First-principles data

zinc-blende SiGe; r²SCAN; volume 21.3 Å3/atom
B2 MgAg [Pm-3m], +1.5% uniaxial strain along [110]; GGA-PBE; lowest zone-centre optic mode frequency (negative when imaginary) 188.4 1/cm
Ge2Sb2S5, 2D slab; r²SCAN; electron affinity (EA) 4.78 eV
rutile MgF2 [P42/mnm], +1.6% uniaxial strain along [110], other dimensions held; HSE; theoretical E_gap 9.05 eV; vs expt.: unstrained MgF2 (P42/mnm): band gap = 12.0 eV